[GGA-PBEsol] CuGaPCl (space group I212121): enthalpy of formation = -0.3 eV atom⁻¹
[GGA-PBEsol] MgIn2SnN4 (space group Pm): enthalpy of formation = -0.2 eV atom⁻¹